gas-phase dissociation HfMe4⁺ → HfMe3 + CH3⁺ by ωB97M-V//ωB97X-D3(BJ) (remark: not checked against measurements) → ΔE$_{diss}$(0 K) 4.52 eV
MoSi2 [I4/mmm], free-standing 0.46 nm diameter [100] nanowire, 4 atoms per repeat, as Mo2Si2, 300 K, current along the wire by PBEsol on rescaled r²SCAN geometries (remark: not checked against measurements; functionals differ widely on its moments) → ballistic conductance 3.01 G₀, ballistic electrical conductance divided by cross-section area 1.40 ×10¹⁵ S/m², conductance per unit cross section relative to bulk in the ballistic limit 11.9, conductivity normalised by its bulk value at the same constant τ 13.7
loss of one O atom from adsorbed RuO$_3$ to the Ru(0001) surface, leaving RuO$_2$* and O*, at a nitrogen precoverage of 5.9 atoms per nm², periodic surface cell of 1.02 square nanometres by r²SCAN+rVV10//rev-vdW-DF2 (remark: the same calculation in rev-vdW-DF2 missed its lab check on clean surfaces' barriers; any barrier to entering the layer is left out) → apparent activation energy relative to the gas-phase reactant -3.85 eV
neutral Si atom interacting with a neutral Mo atom in vacuum, zero of energy at infinitely separated atoms, lowest electronic state obtained by scalar-relativistic ωB97M-V (remark: not checked against measurements) → interatomic potential at 1.1 Å 66.42 eV, interatomic potential at 1.2 Å 42.04 eV, interatomic potential at 1.3 Å 26.14 eV, interatomic potential at 1.4 Å 15.86 eV, interatomic potential at 1.5 Å 9.163 eV, interatomic potential at 1.6 Å 4.778 eV
reduced-density amorphous InGaZnO$_4$ (ρ = 5.24 g cm⁻³), H that isn't a hydroxyl's at interstitial H (charge 0; with a neutral H atom or a hole on O) by HSE06 on r²SCAN geometries (remark: a learned potential made the glass; such forms are almost never the stable ones; some sites ionize in HSE06) → average isotropic ¹H HFCC for 7 sites 1027 MHz, lowest of 7 site values of the isotropic ¹H hyperfine parameter 816 MHz, isotropic part of the ¹H hyperfine tensor (highest value among 7 sites) 1258 MHz, site-to-site variation in the isotropic ¹H hyperfine coupling (1σ, 7 sites) 170 MHz
dipolar dissociation (DD) channel e + CH$_2$FCHF → F⁻ + [CH$_2$FCH]⁺ + e (gas phase, rearranged cation), parent molecule: 1,2-difluoroethyl radical by ωB97M-V//ωB97X-D3(BJ) (remark: not checked against measurements) → thermodynamic threshold energy at 0 K 8.73 eV
gas-phase reaction Al(CH3)3 + cyclo[OSiH2OSiH2OSiH2] → Al(OSiH2OSiH2OSiH2CH3)(CH3)2, second reactant: a molecular model of a siloxane ring of three Si; surface modeled: silica by transition-state theory with Eckart tunneling on ωB97M-V//ωB97X-D3(BJ) (remark: not checked against measurements) → log10(k$_∞$/k$_{coll}$) at 100 °C -9.5, log10(k$_∞$/k$_{coll}$) at 200 °C -8.6, log10(k$_∞$/k$_{coll}$) at 300 °C -8.0, log10(k$_∞$/k$_{coll}$) at 400 °C -7.6
single Pd adatom on H-terminated Si(111) (one H per surface Si atom), surface reaction allowed by rev-vdW-DF2 (remark: the same calculation in r2SCAN+rVV10 missed its lab check; it reacts with the surface, and a lower structure may well be missing) → energy released on adsorbing a free atom from vacuum (positive if exothermic) 3.03 eV
amorphous In-Ga-Zn-O (In:Ga:Zn = 1:2:1), O atom (bonded to 2 In and 1 Ga; 2.86 Å from the defect) at an O vacancy (charge +2; the missing O was bonded to 1 In, 1 Ga and 1 Zn; nearest metals Zn at 2.1 Å, Ga at 2.7 Å, In at 2.9 Å, Zn at 3.4 Å and Ga at 3.5 Å) by HSE06 on r²SCAN geometries (remark: such values missed their lab check; a learned potential made the glass; includes a lasting rearrangement of the glass) → ¹⁷O C_Q 5.55 MHz
gas-phase ion-pair formation e⁻ + Mo(allyl)(CO)2 → Mo(CO)2⁺ + allyl⁻ + e⁻ by PBE0-D3(BJ)//ωB97X-D3(BJ) (remark: not checked against measurements; a ground state's spin is unsure) → thermodynamic threshold energy at 0 K 9.59 eV
amorphous SiO2 of low density, one H2O molecule, at one cell's bottleneck, in a ring of 9 Si and 9 O atoms, centred 2.33 Å from the nearest atom of the undisturbed glass, closest contact H to O 1.86 Å by rev-vdW-DF2 on r²SCAN+rVV10 geometries (remark: not checked against measurements; the glass is a bond-switching model) → activation energy of permeability (peak of the lowest-barrier path across the glass, gas-phase reference) 0.09 eV, overall diffusion barrier along the optimal minimum-energy path (MEP) through the glass, referenced to the lowest-energy site 0.44 eV
gas-phase SiH$_2$(OH)$_2$ fragmenting into SiH(OH)$_2$ and atomic hydrogen by B2GP-PLYP-D3(BJ)//ωB97X-D3(BJ) (remark: not checked against measurements) → bond cleavage energy at 0 K 3.94 eV